First-principles data

Ba2ZnCd3Ge4 [C222] by HSE06 hybrid DFT → volume 24 Å³/atom
FeIn3 [P4_2/mnm], using the RuIn3 cell parameters by DFT-LDA → density of states within about 0.4 eV of the Fermi level 0.656 states/eV per atom, spin polarisation near the Fermi level -13.67 %, largest spin moment on one atom 1.791 μB